{"compound": "orthorhombic Y₃IrC₄", "space_group": "Immm", "method": "DFT (r2SCAN)", "wavelength of the reflectance dip [nm]": 660, "R at the reflectance dip [%]": 35}